Calculated properties

AlAs4BIn2 (space group Amm2, orthorhombic), +2.25% biaxial strain in the (001) plane, other dimensions held by r²SCAN0 → energy relative to the unstrained cell 12.07 meV/atom, mean in-plane stress, positive in tension 3.601 GPa
O6PbSc2Ti (space group R3, rhombohedral), +3.6% biaxial strain in the (0001) plane by r2SCAN → energy relative to the unstrained cell 31.72 meV/atom, mean in-plane stress, positive in tension 11.07 GPa
spinel cadmium indium oxide, -0.5% uniaxial strain along [001] by PET-OMat-S (machine-learned potential) → energy relative to the unstrained cell 0.101 meV/atom, uniaxial stress, positive in tension -0.435 GPa
iron monoboride (space group P-6m2, hexagonal), +0.75% biaxial strain in the (11-20) plane by PET-OMAD-S (machine-learned potential) → energy relative to the unstrained cell 1.125 meV/atom, mean in-plane stress, positive in tension 3.465 GPa
LaAuSe2 (space group C2/m), -1% biaxial strain in the (001) plane by r2SCAN → energy relative to the unstrained cell 1.005 meV/atom, mean in-plane stress, positive in tension -0.534 GPa
C2CuNa (space group P4/mmm, tetragonal), +1% biaxial strain in the (110) plane by vdW-DF-cx → energy relative to the unstrained cell 2.376 meV/atom, mean in-plane stress, positive in tension 2.271 GPa
ScGaAl2N4 (space group Pmm2), +1% biaxial strain in the (001) plane by r2SCAN → energy relative to the unstrained cell 1.533 meV/atom, mean in-plane stress, positive in tension 2.082 GPa
2H-tungsten(IV) selenide, -3% uniaxial strain along [0001] by GFN1-xTB (tight binding) → energy relative to the unstrained cell 4.900 meV/atom, uniaxial stress, positive in tension -3.070 GPa
SrYAl4 (space group F-43m), -1% biaxial strain in the (110) plane by PET-OMAD-S (machine-learned potential) → energy relative to the unstrained cell 1.937 meV/atom, mean in-plane stress, positive in tension -1.412 GPa
Ag5Ba2LaSSe5 (space group Cm, monoclinic), +1% biaxial strain in the (010) plane, other dimensions held by r2SCAN → energy relative to the unstrained cell 1.777 meV/atom, mean in-plane stress, positive in tension 1.060 GPa
NbO6Pb2Ti (space group P4/mmm, tetragonal), +2% biaxial strain in the (001) plane, other dimensions held by CHGNet 0.3.0 (machine-learned potential) → energy relative to the unstrained cell 13.13 meV/atom, mean in-plane stress, positive in tension 7.446 GPa
HfZrS3Se (space group Pm), -2% uniaxial strain along [001] by r²SCAN+D3(BJ) → energy relative to the unstrained cell 3.902 meV/atom, uniaxial stress, positive in tension -2.694 GPa